Calculated properties

cyclo-CH(CH2CH3)CH2CH2CH2CH2 adsorbed on Ni(111) | rev-vdW-DF2 (remark: this method missed its lab check) | adsorption energy E_ads (negative = bound) -0.73 eV | ΔEf [CH4(g)/H2(g) reference] 3.90 eV